{"formula": "BaSrSn2N4 (barium strontium tin nitride)", "sg": "No. 82", "case": "+1% [110] uniaxial strain, lateral dimensions fixed", "xc": "vdW-DF-cx", "energy relative to the unstrained cell [meV/atom]": 0.699, "uniaxial stress, positive in tension [GPa]": 1.355}
{"formula": "SiSSe", "sg": "No. 12", "case": "ε_biax = -4.5% in the (001) plane, all other strains zero", "xc": "vdW-DF3-opt1", "remark": "doubtful: it relaxed to a cell whose proportions differ from the given one's by over 8%", "energy relative to the unstrained cell [meV/atom]": 28.11, "mean in-plane stress, positive in tension [GPa]": -4.321}
{"formula": "ScInS2", "sg": "R3m", "case": "-3.6% biaxial strain in the (0001) plane", "xc": "SG4", "energy relative to the unstrained cell [meV/atom]": 20.84, "mean in-plane stress, positive in tension [GPa]": -4.534}
{"formula": "chalcopyrite CuInSe2", "sg": "I-42d", "case": "+0.8% uniaxial strain along [110]", "xc": "DFT (PBEsol)", "energy relative to the unstrained cell [meV/atom]": 0.293, "uniaxial stress, positive in tension [GPa]": 0.495}
{"formula": "Mg3HgS4 (magnesium mercury sulfide)", "sg": "No. 215", "case": "+1% equibiaxial strain in (110)", "xc": "DFT (PBEsol)", "energy relative to the unstrained cell [meV/atom]": 1.236, "mean in-plane stress, positive in tension [GPa]": 0.893}
{"formula": "Al2BAs3", "sg": "P3m1", "case": "+1% uniaxial strain along [0001]", "xc": "DFT (r2SCAN)", "energy relative to the unstrained cell [meV/atom]": 1.150, "uniaxial stress, positive in tension [GPa]": 1.844}
{"formula": "Al2AsSb", "sg": "No. 156", "case": "+0.5% equibiaxial strain in (0001)", "xc": "DFT (PBEsol)", "energy relative to the unstrained cell [meV/atom]": 0.523, "mean in-plane stress, positive in tension [GPa]": 0.659}
{"formula": "CuAlSTe", "sg": "No. 9", "case": "ε_biax = +3% in the (001) plane, all other strains zero", "xc": "PET-OMAD-S+D3(BJ) (machine-learned potential)", "energy relative to the unstrained cell [meV/atom]": 17.43, "mean in-plane stress, positive in tension [GPa]": 4.086}
{"formula": "MgCd3S3Se", "sg": "P3m1", "case": "+2.4% biaxial strain in the (0001) plane, other dimensions held", "xc": "DFT (PBEsol)", "energy relative to the unstrained cell [meV/atom]": 11.10, "mean in-plane stress, positive in tension [GPa]": 2.825}
{"formula": "rhombohedral Ba2BiSbO6", "case": "+2% equibiaxial strain in (0001)", "xc": "PET-OMAD-S (machine-learned potential)", "energy relative to the unstrained cell [meV/atom]": 8.141, "mean in-plane stress, positive in tension [GPa]": 4.133}
{"formula": "Ca-Pt-Au-Al compound Ca2Pt5AuAl4", "sg": "No. 65", "case": "uniaxial strain ε = +0.75% along [001]", "xc": "CHGNet 0.3.0 (machine-learned potential)", "energy relative to the unstrained cell [meV/atom]": 0.362, "uniaxial stress, positive in tension [GPa]": 0.793}
{"formula": "Al5P4Sb", "sg": "No. 160", "case": "+0.5% equibiaxial strain in (0001)", "xc": "PET-OMAD-S (machine-learned potential)", "energy relative to the unstrained cell [meV/atom]": 0.527, "mean in-plane stress, positive in tension [GPa]": 0.761}
{"formula": "Ca2NI", "sg": "No. 194", "case": "+2% equibiaxial strain in (10-10)", "xc": "DFT (PBEsol)", "energy relative to the unstrained cell [meV/atom]": 6.091, "mean in-plane stress, positive in tension [GPa]": 2.139}
{"formula": "wurtzite-derived Mg2PN3", "case": "uniaxial strain ε = -0.5% along [001]", "xc": "MACE-MPA-0 (machine-learned potential)", "energy relative to the unstrained cell [meV/atom]": 0.142, "uniaxial stress, positive in tension [GPa]": -0.817}
{"formula": "Au2AsPO8", "sg": "No. 5", "case": "+3.6% [010] uniaxial strain, lateral dimensions fixed", "xc": "PET-OMat-S (machine-learned potential)", "remark": "doubtful: it relaxed to a cell whose proportions differ from the given one's by over 8%", "energy relative to the unstrained cell [meV/atom]": 1.564, "uniaxial stress, positive in tension [GPa]": 0.839}
{"formula": "CrB-type TaB", "case": "-0.8% equibiaxial strain in (001)", "xc": "MACE-MPA-0 (machine-learned potential)", "energy relative to the unstrained cell [meV/atom]": 3.094, "mean in-plane stress, positive in tension [GPa]": -5.540}
{"formula": "BeZnTe2 (beryllium zinc telluride)", "sg": "No. 115", "case": "uniaxial strain ε = +0.8% along [110]", "xc": "DFT (r2SCAN)", "energy relative to the unstrained cell [meV/atom]": 0.139, "uniaxial stress, positive in tension [GPa]": 0.460}
{"formula": "W-Ag compound W5Ag", "sg": "No. 65", "case": "+2% equibiaxial strain in (001)", "xc": "EAM (force field)", "energy relative to the unstrained cell [meV/atom]": 17.36, "mean in-plane stress, positive in tension [GPa]": 8.164}
{"formula": "Mn2PtGe (manganese platinum germanide)", "sg": "No. 123", "case": "uniaxial strain ε = -3.6% along [100]", "xc": "SevenNet-0 (machine-learned potential)", "energy relative to the unstrained cell [meV/atom]": 4.063, "uniaxial stress, positive in tension [GPa]": -2.328}
{"formula": "Hf2TiMnAl3", "sg": "P6mm", "case": "-2% uniaxial strain along [11-20]", "xc": "MACE-MPA-0 (machine-learned potential)", "energy relative to the unstrained cell [meV/atom]": 3.333, "uniaxial stress, positive in tension [GPa]": -3.128}
{"formula": "VPbO2", "sg": "R-3m", "case": "+2% uniaxial strain along [1-100]", "xc": "hybrid DFT (HSE06)", "remark": "doubtful", "energy relative to the unstrained cell [meV/atom]": -7.881}
{"formula": "Ba2GaNbO6 (barium gallium niobium oxide)", "sg": "No. 225", "case": "-3% equibiaxial strain in (111)", "xc": "DFT (PBEsol)", "energy relative to the unstrained cell [meV/atom]": 27.19, "mean in-plane stress, positive in tension [GPa]": -11.72}
{"formula": "tetragonal WO3", "sg": "No. 129", "case": "+4.5% [001]/[110] shear strain", "xc": "optB88-vdW", "energy relative to the unstrained cell [meV/atom]": 5.120, "shear stress [GPa]": 2.657}
{"formula": "2H-SnS2", "case": "ε_biax = -4.5% in the (0001) plane, all other strains zero", "xc": "r²SCAN+D3(BJ)", "energy relative to the unstrained cell [meV/atom]": 56.66, "mean in-plane stress, positive in tension [GPa]": -9.608}